Q: What does r2SCAN give for post-perovskite PtCaO3?
A: The rms atomic displacement of calcium per Cartesian direction at 298 K is 0.073 angstrom, the rms atomic displacement of platinum per Cartesian direction at 298 K is 0.050 angstrom and the rms atomic displacement of oxygen per Cartesian direction at 298 K is 0.070 angstrom.

Task: estimate the r2SCAN result for cubic Laves phase Ni2Ca.
Answer: rms atomic displacement of calcium per Cartesian direction at 298 K 0.091 angstrom and rms atomic displacement of nickel per Cartesian direction at 298 K 0.083 angstrom

Q: What does r2SCAN give for Fe2RbS3 (space group Cmcm)?
A: The rms atomic displacement of rubidium per Cartesian direction at 298 K is 0.174 angstrom, the rms atomic displacement of iron per Cartesian direction at 298 K is 0.122 angstrom and the rms atomic displacement of sulfur per Cartesian direction at 298 K is 0.141 angstrom.

Q: What does r2SCAN give for Ga4CaBaO8 (space group Imm2)?
A: The rms atomic displacement of barium per Cartesian direction at 298 K is 0.100 angstrom, the rms atomic displacement of calcium per Cartesian direction at 298 K is 0.088 angstrom, the rms atomic displacement of gallium per Cartesian direction at 298 K is 0.076 angstrom and the rms atomic displacement of oxygen per Cartesian direction at 298 K is 0.099 angstrom.

Q: What does r2SCAN+rVV10 give for chalcopyrite copper gallium telluride (space group I-42d)?
A: The rms atomic displacement of copper per Cartesian direction at 298 K is 0.123 angstrom, the rms atomic displacement of gallium per Cartesian direction at 298 K is 0.107 angstrom and the rms atomic displacement of tellurium per Cartesian direction at 298 K is 0.100 angstrom.

Q: What does r2SCAN+rVV10 give for Ba2HOBr (space group P3m1)?
A: The rms atomic displacement of barium per Cartesian direction at 298 K is 0.105 angstrom, the rms atomic displacement of oxygen per Cartesian direction at 298 K is 0.119 angstrom, the rms atomic displacement of hydrogen per Cartesian direction at 298 K is 0.173 angstrom and the rms atomic displacement of bromine per Cartesian direction at 298 K is 0.129 angstrom.

Q: What does r2SCAN give for 2H-copper indium oxide?
A: The rms atomic displacement of copper per Cartesian direction at 298 K is 0.114 angstrom, the rms atomic displacement of indium per Cartesian direction at 298 K is 0.079 angstrom and the rms atomic displacement of oxygen per Cartesian direction at 298 K is 0.084 angstrom.

Task: estimate the r2SCAN+U result for perovskite gadolinium manganite.
Answer: rms atomic displacement of gadolinium per Cartesian direction at 298 K 0.068 angstrom, rms atomic displacement of manganese per Cartesian direction at 298 K 0.064 angstrom and rms atomic displacement of oxygen per Cartesian direction at 298 K 0.077 angstrom

Q: What does r2SCAN give for AlGa2InO6 (space group C2/c)?
A: The rms atomic displacement of indium per Cartesian direction at 298 K is 0.065 angstrom, the rms atomic displacement of gallium per Cartesian direction at 298 K is 0.063 angstrom, the rms atomic displacement of aluminum per Cartesian direction at 298 K is 0.065 angstrom and the rms atomic displacement of oxygen per Cartesian direction at 298 K is 0.073 angstrom.

Task: estimate the r2SCAN result for filled skutterudite Ru4CeAs12.
Answer: rms atomic displacement of cerium per Cartesian direction at 298 K 0.110 angstrom, rms atomic displacement of ruthenium per Cartesian direction at 298 K 0.054 angstrom and rms atomic displacement of arsenic per Cartesian direction at 298 K 0.064 angstrom

Task: estimate the r2SCAN+rVV10 result for K2CoSe2 (space group Ibam).
Answer: rms atomic displacement of potassium per Cartesian direction at 298 K 0.151 angstrom, rms atomic displacement of cobalt per Cartesian direction at 298 K 0.123 angstrom and rms atomic displacement of selenium per Cartesian direction at 298 K 0.134 angstrom

Q: What does r2SCAN+rVV10 give for hafnium disulfide (space group R-3m)?
A: The rms atomic displacement of hafnium per Cartesian direction at 298 K is 0.096 angstrom and the rms atomic displacement of sulfur per Cartesian direction at 298 K is 0.093 angstrom.

Q: What does r2SCAN+rVV10 give for Mg2TeSe (space group P3m1)?
A: The rms atomic displacement of magnesium per Cartesian direction at 298 K is 0.134 angstrom, the rms atomic displacement of tellurium per Cartesian direction at 298 K is 0.127 angstrom and the rms atomic displacement of selenium per Cartesian direction at 298 K is 0.119 angstrom.

Q: What does r2SCAN give for spinel Rh2MgO4 (space group Fd-3m)?
A: The rms atomic displacement of magnesium per Cartesian direction at 298 K is 0.073 angstrom, the rms atomic displacement of rhodium per Cartesian direction at 298 K is 0.055 angstrom and the rms atomic displacement of oxygen per Cartesian direction at 298 K is 0.071 angstrom.

Q: What does r2SCAN give for IrSnSe (space group P21/c)?
A: The rms atomic displacement of tin per Cartesian direction at 298 K is 0.067 angstrom, the rms atomic displacement of iridium per Cartesian direction at 298 K is 0.057 angstrom and the rms atomic displacement of selenium per Cartesian direction at 298 K is 0.064 angstrom.

Task: estimate the r2SCAN+rVV10 result for Cu2CdSnTe4 (space group I-42m).
Answer: rms atomic displacement of copper per Cartesian direction at 298 K 0.140 angstrom, rms atomic displacement of cadmium per Cartesian direction at 298 K 0.138 angstrom, rms atomic displacement of tin per Cartesian direction at 298 K 0.112 angstrom and rms atomic displacement of tellurium per Cartesian direction at 298 K 0.115 angstrom

Task: estimate the r2SCAN+rVV10 result for Sb2Se (space group P-3m1).
Answer: rms atomic displacement of antimony per Cartesian direction at 298 K 0.122 angstrom and rms atomic displacement of selenium per Cartesian direction at 298 K 0.120 angstrom

Task: estimate the r2SCAN result for Ru2MgO6 (space group P42/mnm).
Answer: rms atomic displacement of magnesium per Cartesian direction at 298 K 0.070 angstrom, rms atomic displacement of ruthenium per Cartesian direction at 298 K 0.052 angstrom and rms atomic displacement of oxygen per Cartesian direction at 298 K 0.072 angstrom

Task: estimate the r2SCAN result for Cr4MnZnS8 (space group F-43m).
Answer: rms atomic displacement of zinc per Cartesian direction at 298 K 0.090 angstrom, rms atomic displacement of manganese per Cartesian direction at 298 K 0.086 angstrom, rms atomic displacement of chromium per Cartesian direction at 298 K 0.074 angstrom and rms atomic displacement of sulfur per Cartesian direction at 298 K 0.079 angstrom

Q: What does r2SCAN give for PtMgSr2O6 (space group R-3)?
A: The rms atomic displacement of strontium per Cartesian direction at 298 K is 0.091 angstrom, the rms atomic displacement of magnesium per Cartesian direction at 298 K is 0.071 angstrom, the rms atomic displacement of platinum per Cartesian direction at 298 K is 0.056 angstrom and the rms atomic displacement of oxygen per Cartesian direction at 298 K is 0.103 angstrom.

Q: What does r2SCAN give for Ni3CoSi8 (space group Pm-3m)?
A: The rms atomic displacement of cobalt per Cartesian direction at 298 K is 0.059 angstrom, the rms atomic displacement of nickel per Cartesian direction at 298 K is 0.063 angstrom and the rms atomic displacement of silicon per Cartesian direction at 298 K is 0.065 angstrom.

Q: What does r2SCAN give for YB2C2 (space group P4/mbm)?
A: The rms atomic displacement of yttrium per Cartesian direction at 298 K is 0.063 angstrom, the rms atomic displacement of boron per Cartesian direction at 298 K is 0.065 angstrom and the rms atomic displacement of carbon per Cartesian direction at 298 K is 0.064 angstrom.

Task: estimate the r2SCAN+rVV10 result for BaLiAs (space group P-6m2).
Answer: rms atomic displacement of lithium per Cartesian direction at 298 K 0.126 angstrom, rms atomic displacement of barium per Cartesian direction at 298 K 0.105 angstrom and rms atomic displacement of arsenic per Cartesian direction at 298 K 0.104 angstrom

Q: What does r2SCAN give for niobium indium carbide MAX phase?
A: The rms atomic displacement of niobium per Cartesian direction at 298 K is 0.055 angstrom, the rms atomic displacement of indium per Cartesian direction at 298 K is 0.077 angstrom and the rms atomic displacement of carbon per Cartesian direction at 298 K is 0.065 angstrom.